{"compound": "a-InGaZnO4 cooled at a rate of 3 × 10¹² K/s", "system": "O atom (bonded to 1 In, 2 Ga and 1 Zn at 1.87 to 2.51 Å), quenched, defect-free, sample ID 3", "method": "r²SCAN with semicore states", "remark": "such values missed their lab check; a learned potential made the glass", "nuclear quadrupole coupling constant C_Q of ¹⁷O [MHz]": 3.89}